DFT results

When W at the Σ9 (114)[1-10] symmetric tilt grain boundary in fcc Ir (one solute atom per 1.25 nm²) is calculated with RPBE (remark: the same calculation in r2SCAN missed its lab check), the energy change on moving the solute from a substitutional site in bulk Ir to the most stable segregation site is -0.35 eV.
We ran r2SCAN on Ge at the Ir(111)/TiN(111) coincidence interface with Ti-terminated TiN (substitutional at the Ir site under greatest compression, 1.02 nm² per solute, 16:13 supercell matching, rotation 13.9°, in-plane strain in TiN of 0.8% and 0.8%) (remark: not checked against measurements; an idealized interface, with no sites tried inside the TiN) and found that its E$_{seg}$ vs. substitutional solute in bulk Ir (E$_{seg}$ < 0: segregation favored) is -0.09 eV.